DFT results

Compound; System; Functional; Remark; Energy of the heaped or upright form relative to the flat-lying form [eV]
Mn3 cluster adsorbed on monolayer MoSe2; adsorption only, no surface reaction; PBEsol; "the same calculation in r2SCAN+rVV10 missed its lab check; rests on an intact structure that is metastable against reacting with the surface"; -0.30
5-atom Bi cluster on Ru(0001) covered by a full monolayer of H in fcc hollow sites; adsorption only, no surface reaction; RPBE; "the same calculation in r2SCAN+rVV10 missed its lab check; a larger cell may hold a lower, longer shape"; 0.28
a 4-atom Rh cluster on hydroxylated monoclinic HfO2(-111), with 2.3 terminal OH and 2.3 bridging OH per nm²; unreacted with the surface; rev-vdW-DF2; "the same calculation in r2SCAN+rVV10 missed its lab check; rests on an intact structure that is metastable against reacting with the surface; the flat form isn't level"; -0.96
cluster of 6 gold atoms on an octahedrally coordinated (1T) SnS2 monolayer; adsorption only, no surface reaction; PBEsol; the same calculation in r2SCAN+rVV10 missed its lab check; -0.16
a 2-atom Al cluster on β-Si3N4(10-10) with 4.5 NH2 and 4.5 NH per nm²; unreacted with the surface; r2SCAN+rVV10; "this method missed its lab check; may include a change of the surface itself; an atom lies within the surface"; 0.31
cluster of 4 magnesium atoms on the bare (001) face of C54 TiSi2; adsorption only, no surface reaction; r2SCAN+rVV10; "this method missed its lab check; rests on an intact structure that is metastable against reacting with the surface; the thin slab distorts; the surface is metastable, as it has a lower form"; 1.07
cluster of 5 Ta atoms on the bare RuAl(110) surface; adsorption only, no surface reaction; r2SCAN+rVV10; "this method missed its lab check; the slab's magnetism may be an artefact"; 0.78
Sb ad-cluster of 6 atoms on Al(111); adsorption only, no surface reaction; PBEsol; the same calculation in r2SCAN+rVV10 missed its lab check; 0.57
Sn_n (n = 5) on O-precovered Mo(110) (½ ML O in threefold hollows, 2×1 periodicity); adsorption only, no surface reaction; RPBE; "the same calculation in r2SCAN+rVV10 missed its lab check; a larger cell may hold a lower, longer shape"; 0.40
supported Mo_5 cluster on bare α-MoO3(010); adsorption only, no surface reaction; r2SCAN+rVV10; "this method missed its lab check; an atom lies within the surface; a larger cell may hold a lower, longer shape"; -0.35
cluster of 5 Pd atoms on the bare RuO2(110) surface; adsorption only, no surface reaction; r2SCAN+rVV10; "this method missed its lab check; the slab's magnetism may be an artefact"; -0.91
Pd ad-cluster of 4 atoms on Ir(111); adsorption only, no surface reaction; RPBE; the same calculation in r2SCAN+rVV10 missed its lab check; 1.18